DFT results

Mn$_2$P$_2$S$_3$Se$_3$ (R3, rhombohedral), biaxial ε$_∥$ = +1%, (0001) plane
functional: rev-vdW-DF2
a: 6.237 Å
c: 19.30 Å
mass per unit volume: 3.869 g/cm3
average nearest-neighbour interatomic distance: 2.230 Å
smallest first-neighbour distance of phosphorus: 2.062 Å
largest P–ligand distance in the first coordination shell: 2.221 Å